Computed values

Compound, Method, Remark, Minimum energy thermochemically required for the reaction at 0 K [eV]
the gas-phase ion-pair formation e⁻ + SePhCl → SeCl⁻ + Ph⁺ + e⁻, ωB97M-V//ωB97X-D3(BJ), not checked against measurements, 8.78